Within DFT-LDA, AlSe2 (P63/mmc) (remark: doubtful: it includes the strain energy of another functional's geometry) is found to have a ΔE relative to P1 of 147.8 meV/atom.